Formula  Space group  Case  Functional  Remark  Result  experiment
LiNbO3-type LiTaO3  -  neutral O vacancy defect (Vac_O), supercell size: 40 atoms  HSE06@PBE  -  theoretical widest gap near the Fermi level 3.943 eV; theoretical gap between filled and empty levels 1.281 eV  undoped LiTaO3 (R3c): band gap = 4.7 eV
rhombohedral AlGaZnO4  R3m  -  PBE  doubtful  hole mass (harmonic mean over directions) 1.231 m_e  -